Simulation summary

r²SCAN+U+rVV10 gives TlAgCo2Cl6 [C2/c, no. 15] a nearest neighbours (Co–Cl) of 2.24 Å, a nearest neighbours (Ag–Cl) of 2.67 Å and a nearest neighbours (Tl–Cl) of 3.10 Å. r²SCAN gives Sc4Mg5Ni2 [P2/m, no. 10] a width of hyperbolic range of 0.00 eV and a mean interband ε2 from 800 to 2500 nm of 45. r²SCAN+rVV10 gives NaLiAg2Cl6 [C2/c] an energy of formation of -1.12 eV/atom. r²SCAN predicts that PrRh3B [Pm-3m] has a bulk modulus of 182 GPa. r²SCAN predicts that iridium-193 Mössbauer spectra of W2Ir9Pt [P4/mmm, no. 123] has a mean isomer shift against Ir metal of 0.23 mm/s. r²SCAN gives Ba6Ga3O [P2_1, no. 4] an energy of formation of -0.80 eV/atom. r²SCAN predicts that CoRh4Ge2 [R-3m, no. 166] has a states at the Fermi level of 0.35 per eV per atom. r²SCAN+rVV10 gives CuBe2GaTe4 [I-42m, no. 121] a field gradient Vzz (Cu) of -0.169 ×10²¹ V/m², a field gradient's asymmetry (Cu) of 0.00, a quadrupole coupling size (Cu) of 0.898 MHz, a highest NQR line (Cu) of 0.449 MHz, a field gradient Vzz (Be) of 0.062 ×10²¹ V/m² and a field gradient's asymmetry (Be) of 0.00. HSE06 gives Ag3NbSe2S2 [Cmm2, no. 35] a theoretical least direct gap of 2.69 eV and a theoretical band gap with spin-orbit coupling of 2.27 eV. r²SCAN gives Sr3Pt8Ga [R3m, no. 160] a permittivity at 633 nm (ε1) of 0.78 and a permittivity at 633 nm (ε2) of 23. r²SCAN gives MgPdCu [Cm] a plasma frequency of 6.40 eV, a rms Fermi velocity of 9.85 ×10⁵ m/s, a resistivity times mean free path of 12.2 ×10⁻¹⁶ Ω m², a lowest plasma frequency of 4.93 eV, a highest plasma frequency of 7.73 eV and a resistivity times mean free path along best axis of 8.70 ×10⁻¹⁶ Ω m². r²SCAN predicts that YSc5Ag4 [P4/mmm, no. 123] has a nearest neighbours (Sc–Ag) of 2.96 Å and a nearest neighbours (Y–Sc) of 3.41 Å.